Computed values

PBE+D3(BJ) run on PbVSSe3 in P3m1 finished: total magnetic moment per atom = 0.19 μ_B/atom